At the PET-OMAD-S (machine-learned potential) level, the (11-20) facet of CuPt-ordered Ga2AsSb (4.2 Å film) shows a surface energy per unit area of 0.5 J/m².

At the GGA-PBE level, MgCdZn2O4 [P3m1] shows a m_h* (harmonic average over directions) of 0.500 mₑ, a polycrystalline shear modulus in the Voigt-Reuss-Hill approximation of 35.28 GPa, a Young's modulus E in the Hill approximation of 95.79 GPa, a C11 of 157.2 GPa and a C12 of 87.26 GPa.

According to GGA-PBEsol, a gallium-for-silicon substitution in orthorhombic magnesium silicon nitride (1 in 8) (remark: doubtful: the moment doesn't fit the electron count, so bands are partly filled on this k-mesh) has a total magnetic moment per cell of 0.661 Bohr magnetons and a maximum local spin moment of 0.076 Bohr magnetons.

According to GGA-PBEsol, a neutral oxygen-site vacancy (site 1 of 3) in GeSi3O8 [Cmmm] (24-atom cell) has a computed widest band gap in the vicinity of the Fermi level of 3.490 eV and a computed energy gap between occupied and unoccupied states of 3.490 eV.

At the WC level, a neutral Nb vacancy in Nb2HfO6 [P42/mnm] (36-atom cell) shows a computed widest band gap in the vicinity of the Fermi level of 1.735 eV and a computed energy gap between occupied and unoccupied states of 0.000 eV.

At the WC level, a lanthanum-for-strontium substitution in SrIn2P2 [P63/mmc] (1 in 6) (remark: doubtful: the moment doesn't fit the electron count, so bands are partly filled on this k-mesh) shows a total magnetic moment per cell of 0.777 Bohr magnetons and a maximum local spin moment of 0.086 Bohr magnetons.

At the GGA-PBEsol level, HfTi2GeO8 [Cmm2] shows a computed widest band gap in the vicinity of the Fermi level of 1.583 eV and a computed energy gap between occupied and unoccupied states of 1.583 eV.

At the r²SCAN level, a titanium-for-yttrium substitution in fergusonite yttrium tantalate [C2/c] (25% Ti) shows a total magnetic moment per cell of 1 Bohr magnetons and a maximum local spin moment of 0.903 Bohr magnetons.

At the GGA-PBE level, a molybdenum-for-titanium substitution in cubic Laves phase TiCo2 (1 in 8) (remark: doubtful) shows a total magnetic moment per cell of 2.991 Bohr magnetons.

According to r²SCAN, the (110) facet of Pb2MgSeTe2 [I4mm] (12.6 Å film) has an average nearest-neighbor distance ⟨d_NN⟩ of 2.864 Å, a slab thickness d between the centres of the outermost atoms of 9.808 Å and a shortest interatomic distance d_min of 2.655 Å.

According to r²SCAN+rVV10, a neutral germanium-site vacancy (site 1 of 3) in Ge3Si11 [Cm] (56-atom cell, Ge-rich) (remark: doubtful: it includes the strain energy of another functional's geometry) has a formation energy of 3.8 eV.

According to r²SCAN, the (100) facet of YAl2N3 [P21/m] (5.6 Å film) has an average nearest-neighbor distance ⟨d_NN⟩ of 1.959 Å, a slab thickness d between the centres of the outermost atoms of 4.302 Å and a shortest interatomic distance d_min of 1.837 Å.

At the r²SCAN level, the (110) facet of fcc calcium [Fm-3m] (9.8 Å film) shows a computed band-gap energy of 0.0 eV. Experiment gives bulk Ca (fcc, Fm-3m) a band gap of 0 eV (a metal, no gap).

According to MEAM (force field), D03-ordered Fe3Co has a Debye temperature (elastic) of 462.4 K.

According to GGA-PBEsol, the (001) surface of B20 RuGe [P213] (4.8 Å film) (remark: doubtful: the cells may differ in a second way, such as a distortion that only some of them made, so their differences needn't come from the stated change) has an average nearest-neighbor distance ⟨d_NN⟩ of 2.394 Å, a slab thickness d between the centres of the outermost atoms of 3.076 Å and a shortest interatomic distance d_min of 2.393 Å.

At the GGA-PBE level, the (001) surface of Ru2GeSi [P21] (14.3 Å film) shows a work function φ of 4.5 eV.